a learned potential, on slabs that it relaxed and DFT didn't predicts that Sc2PdSn [#225] has a mean surface energy of the equilibrium shape, from slabs that a learned potential relaxed and DFT didn't of 1.18 J/m², a share of the equilibrium shape on its main form of face, from slabs that a learned potential relaxed and DFT didn't of 95 %, a flatness of the equilibrium shape, from slabs that a learned potential relaxed and DFT didn't of 1, an elongation of the equilibrium shape, from slabs that a learned potential relaxed and DFT didn't of 1 and a sphericity of the equilibrium shape, from slabs that a learned potential relaxed and DFT didn't of 0.91.
HSE06 predicts that pyrochlore ytterbium digermanate has a calculated least direct gap of 4.72 eV.
HSE06+MBD-FI (on r2SCAN+D4's structures) gives ScTe3 [#11] (scheme: MBD-FI, parts: layers) an exfoliation energy in HSE06+MBD-FI of 21.0 meV/Å².
r2SCAN+U predicts that LiCrSiO4 [Imma] has a formation energy of -2.68 eV/atom.